harmonic transition-state theory on optB88-vdW//rev-vdW-DF2 gives the reaction Ti(CH3CH(CH3)O)2(NH)* + H* → Ti(CH3CH(CH3)O)(NH)* + CH3CH(CH3)OH* on N/Ti-terminated TiN(100) (remark: the same calculation in rev-vdW-DF2 missed its lab check on barriers; the saddle is only one stage's, and another may be higher; DFT didn't follow the whole path) a log10 of the forward rate constant in s⁻¹ (200 °C, per site at unit coverages) of -6.0, a log10 of the forward rate constant in s⁻¹ (300 °C, per site at unit coverages) of -2.8 and a log10 of the forward rate constant in s⁻¹ (400 °C, per site at unit coverages) of -0.6.

r2SCAN+rVV10//rev-vdW-DF2 predicts that the elementary step CCHCHO* + O* → CCHCO* + OH* on Cu(111) (remark: not checked against measurements) has a reaction energy (each species adsorbed separately) of 0.32 eV.

DFT-PBEsol predicts that wurtzite AlN with Lu on 4.17% of the cation sites (stress-free, one quasi-random Al46Lu2N48 cell) has a static permittivity perpendicular to c (at fixed strain) of 8.48 and a static permittivity along c (at fixed strain) of 10.13.

RPBE on rescaled r2SCAN geometries (VASP) gives Ru-site Cd at the (111) ISF in cubic Ru (Fm-3m) (with respect to the same site in the bulk) (remark: not checked against measurements; the reference site may not be converged) a site energy (1.1 Å from the fault's middle, in hexagonal stacking) of 0.707 eV, a site energy (3.2 Å from the fault's middle, in cubic stacking) of 0.154 eV and a site energy (5.4 Å from the fault's middle, in cubic stacking) of -0.093 eV.

ωB97M-V//r2SCAN+rVV10 predicts that SiI4 adsorbed on bare anatase TiO2(101) (coverage 0.86 per nm², intact) (remark: not checked against measurements; at best metastable, as a reacted form is lower in r2SCAN+rVV10) has an adsorption energy (negative if bound) of -1.12 eV.

scalar-relativistic LDA predicts that the tungsten–thallium neutral-atom pair in isolation (pair energy minus the sum of the isolated-atom energies, lowest state found) (remark: not checked against measurements) has an interaction energy (1 Å apart) of 334.6 eV and an interaction energy (1.1 Å apart) of 212.1 eV.

r2SCAN+rVV10 with HSE06 band edges predicts that a Mn atom occupying a Sn lattice site in alpha-SnO (P4/nmm) (each chemical potential set to the energy per atom of the pure element) (remark: an unsure finite-size correction; not checked against measurements) has a formation energy with Fermi level in mid gap of -0.47 eV and a most stable charge with Fermi level in mid gap of 0.00 e.

optB88-vdW//rev-vdW-DF2 predicts that the fragmentation of adsorbed Ti(C2H5)I3 into TiI3 and C2H5 adspecies on Al-terminated Al3Ti(110) (remark: the same calculation in rev-vdW-DF2 missed its lab check; the saddle has no imaginary mode on a rigid slab) has an activation barrier from the adsorbed reactant of 0.37 eV.

B2GP-PLYP-D3(BJ)//ωB97X-D3(BJ) predicts that the gas-phase dissociative electron attachment e⁻ + FeCpCl(CO) → FeCp(CO)⁻ + Cl (remark: not checked against measurements; a ground state's spin is unsure) has a thermochemical threshold energy at 0 K of 2.63 eV.

r2SCAN with HSE06 band edges predicts that a B atom occupying an O lattice site in rhombohedral YOF (remark: the host's gap may be too narrow) has a transition level above valence band (+3/+1) of 4.12 eV, a transition level below conduction band (+3/+1) of 2.52 eV, a transition level above valence band (+1/-1) of 4.51 eV, a transition level below conduction band (+1/-1) of 2.13 eV, a transition level above valence band (-1/-2) of 5.03 eV and a transition level below conduction band (-1/-2) of 1.61 eV.

DFT-r2SCAN gives layered hexagonal (held flat) ZnO with uncompensated vacancies on 2.08% of the O sites (Zn48O47 cell at its equilibrium lattice parameters) (remark: not checked against measurements) an energy relative to the wurtzite phase of 121.1 meV per formula unit.

LAK on r2SCAN geometries gives an In atom (bonded to 5 O; to 6 O without the defect; 2.76 Å from the defect) at interstitial H (charge +1; as a hydroxyl; nearest metals Zn at 2.5 Å, In at 2.7 Å, Zn at 2.7 Å, In at 2.8 Å and Zn at 2.8 Å) in amorphous indium gallium zinc oxide with an atomic ratio of In:Ga:Zn = 3:1:1 (remark: such values missed their lab check, which had only other elements; a learned potential made the glass) a quadrupole coupling C_Q of ¹¹⁵In of -155 MHz.